We ran PBE+D3(BJ) on an ultrathin sheet of rhombohedral Bi2STe2 in R3m (number of layers: 1) and found that its cleavage energy is 0.46 J/m².
We ran PET-OMat-S (machine-learned potential) on tetragonal PdPtS2 in I4122 and found that its energy of formation is -0.42 eV per atom.
When a neutral Se-on-S antisite (next to 4 Zn) in CdZnSSe in P3m1 (32-atom cell) is calculated with PBE, the mean outward shift of the defect site's first shell of neighbours is 0.078 Å and the largest shift of a host atom is 0.092 Å.
When the (100) orthorhombic As3Ga2In surface in Imm2 (4.1 Å thin film) is calculated with PBEsol, the electron affinity is 3.67 eV.
We ran PBE on an In_Al center (next to 1 N) in trigonal Al3GaN3P in P3m1 (1 out of 12) and found that its density of states within about 0.4 eV of the Fermi level is 0.093 states/eV per atom.
When hexagonal caesium nickel chloride (CsNiCl3) in P63/mmc is calculated with r2SCAN (remark: doubtful), the mean electron mass is 3.93 electron masses.
When trigonal Mo3N4W in P-3m1 is calculated with LDA, the density of states within about 0.4 eV of the Fermi level is 0.396 states/eV per atom.
We ran r2SCAN+D3(BJ) on rhombohedral Bi3Se4 in R-3m and found that its density of states within about 0.4 eV of the Fermi level is 0.326 states/eV per atom.
When orthorhombic GaLiS4Ta in Imma is calculated with MACE-MPA-0 (machine-learned potential), the energy of formation is -0.91 eV per atom.
When C40 tantalum digermanide is calculated with PBEsol, the energy of formation is -0.31 eV per atom.
When the (110) monoclinic CoOsSb4 surface in P2/m (8.5 Å thin film) is calculated with PBEsol (remark: doubtful: it includes the strain energy of another functional's geometry), the surface energy is 1.16 J/m².
When GeSiCSn in R3m is calculated with PBEsol, the volume is 18.4 Å³ per atom.
We ran MACE-MPA-0 (machine-learned potential) on a neutral As-on-P antisite (site 3 of 4) in In3Ga2P4As in Cm (30-atom cell, from the pure elements) and found that its defect formation energy is 0.11 eV.
When an ultrathin sheet of 2H-stannic sulfide in P-3m1 (4 layers thick) is calculated with PBE0@PBE, the theoretical band gap is 2.76 eV. In the lab, SnS2 (P-3m1) shows a band gap of 2.27 eV (monolayer).
We ran r2SCAN+D3(BJ)-ATM on the (11-20) surface of Cd3Hg2S3Se2 in R3m (6.4 Å film) and found that its electron affinity is 4.29 eV.
We ran PBEsol on CdZnTe2 in P-4m2 and found that its lattice constant a is 4.425 Å and its lattice constant c is 6.314 Å.
We ran r2SCAN on the (010) orthorhombic Fe3Mn surface in Cmmm (6.0 Å thin film) and found that its net moment is 2.97 μB per atom.
When AlIr in R-3m is calculated with BLYP, the density of states within about 0.4 eV of the Fermi level is 0.524 states/eV per atom.
When a Sn_In center in zinc-blende indium monoantimonide (1 out of 16) is calculated with MACE-MPA-0+D3(BJ) (machine-learned potential), the substitution energy is 0.48 eV.
We ran PBE on a neutral Vac_Ge center (site 2 of 2) in monoclinic GeSi4 in Cm (supercell size: 30 atoms, chemical potential limit: Si-rich) and found that its defect formation energy is 3.67 eV.
We ran PBE on the (010) surface of Au2O3 in Fdd2 (6.4 Å film) and found that its ionization potential is 6.48 eV.
When the (11-20) rhombohedral Al2CS surface in R3m (13.8 Å thin film) is calculated with HSEsol, the electron affinity is 3.70 eV.
We ran RPBE on a neutral Vac_Se center in sphalerite zinc monoselenide (supercell size: 32 atoms, chemical potential limit: Zn-rich) (remark: doubtful: it includes the strain energy of another functional's geometry) and found that its defect formation energy is 1.42 eV.
We ran AM05 on hexagonal CGe3 in P63mc (remark: doubtful) and found that its density of states within about 0.4 eV of the Fermi level is 0.166 states/eV per atom.